Calculations on monoclinic In₃BP₃As (#8) with MACE-MPA-0 (machine-learned potential) yield a min. optical phonon freq. at Γ (imag. as negative) of 44.82 cm-1.

With PET-MAD-S 1.6 (machine-learned potential), we obtain for orthorhombic NbMoSi (#46) a min. optical phonon freq. at Γ (imag. as negative) of 148.4 cm-1.

Calculations on tetragonal TiVGe (#139) with HSEsol yield a min. optical phonon freq. at Γ (imag. as negative) of 141.9 cm-1.

Calculations on ZnP2 (P63/mmc) (on the lattice of HgP2) with r²SCAN (remark: doubtful: it relaxed to a cell whose proportions differ from the given one's by over 8%) yield a min. optical phonon freq. at Γ (imag. as negative) of -33.26 cm-1.

Calculations on Mn2NiPt9 (P-3m1) (+2.4% biaxial strain in the (0001) plane, other dimensions held) with PET-OMat-S (machine-learned potential) yield a min. optical phonon freq. at Γ (imag. as negative) of 63.39 cm-1.

With PET-OMat-S (machine-learned potential), we obtain for tetragonal Ba₂ZnGa (#123) a min. optical phonon freq. at Γ (imag. as negative) of 22.35 cm-1.

Calculations on hexagonal Ga₂AlN₃ (#186) with GGA-PBEsol yield a min. optical phonon freq. at Γ (imag. as negative) of 79.11 cm-1, a lattice thermal conductivity (κ_xx + κ_yy + κ_zz)/3 at room temperature of 151.2 W m-1 K-1, an in-plane (⊥ c) lattice thermal conductivity at room temperature of 176.5 W m-1 K-1, a phonon thermal conductivity along the c-axis at room temperature of 100.5 W m-1 K-1 and a mean phonon thermal conductivity κ_ph at room temperature, excluding phonon-isotope scattering of 165.6 W m-1 K-1.

With PET-OMat-S (machine-learned potential), we obtain for monoclinic mercury(II) metavanadate (#12) a min. optical phonon freq. at Γ (imag. as negative) of 65.23 cm-1.

With HSEsol, we obtain for orthorhombic Pd₂B (#58) a min. optical phonon freq. at Γ (imag. as negative) of 106.5 cm-1.

With GGA-PBEsol, we obtain for calcium oxide (+3% uniaxial strain parallel to [110]) a min. optical phonon freq. at Γ (imag. as negative) of 243.3 cm-1.

With r²SCAN, we obtain for orthorhombic scandium monogermanide (#63) (biaxial ε_∥ = +1.6%, (001) plane) a min. optical phonon freq. at Γ (imag. as negative) of 110.2 cm-1.

With GGA-PBEsol, we obtain for tetragonal MgCdHg₂S₄ (#121) a min. optical phonon freq. at Γ (imag. as negative) of 29.39 cm-1.

With GGA-PBEsol, we obtain for orthorhombic Cd₂OS (#62) a min. optical phonon freq. at Γ (imag. as negative) of 34.30 cm-1.

With DFT-LDA, we obtain for hexagonal TiZnAl (#187) a min. optical phonon freq. at Γ (imag. as negative) of 112.8 cm-1.

Calculations on triclinic NbS₂Br₂ (#2) with SevenNet-l3i5+D3(BJ) (machine-learned potential) yield a min. optical phonon freq. at Γ (imag. as negative) of 60.43 cm-1.

Calculations on hexagonal ZrAuZn₄ (#191) (biaxial ε_∥ = -0.8%, (11-20) plane) with r²SCAN yield a min. optical phonon freq. at Γ (imag. as negative) of 70.52 cm-1.

With GGA-PBEsol, we obtain for tetragonal MnFe₂Ni (#139) (biaxial ε_∥ = -1%, (001) plane) (remark: doubtful) a min. optical phonon freq. at Γ (imag. as negative) of 201.9 cm-1.

Calculations on trigonal MgNi₃Ag₂ (#164) with HSE yield a min. optical phonon freq. at Γ (imag. as negative) of 98.14 cm-1.

With PET-OMat-S (machine-learned potential), we obtain for Zr2PdAl3 (R-3m) (-1.5% uniaxial strain along [1-100]) a min. optical phonon freq. at Γ (imag. as negative) of 115.3 cm-1.

With PET-OMat-S (machine-learned potential), we obtain for Ta2MoN3 (P-62c) a min. optical phonon freq. at Γ (imag. as negative) of 146.3 cm-1.

With HSE03, we obtain for HfTiPt2W2 (Imm2) a min. optical phonon freq. at Γ (imag. as negative) of 19.99 cm-1.

With HSE, we obtain for tetragonal Ti₂ZrRh (#123) a min. optical phonon freq. at Γ (imag. as negative) of 125.3 cm-1.

Calculations on tetragonal MnIrGa (#107) with PET-OMat-S (machine-learned potential) (remark: not the ground state) yield a min. optical phonon freq. at Γ (imag. as negative) of 118.8 cm-1.

With r²SCAN, we obtain for tetragonal AgCuHgSnTe₄ (#82) a min. optical phonon freq. at Γ (imag. as negative) of 28.03 cm-1.